Computed values

Crystal  Space group  Functional  Total (electronic + ionic) dielectric constant
RbScC2O6  R-3  DFT (PBEsol)  8.5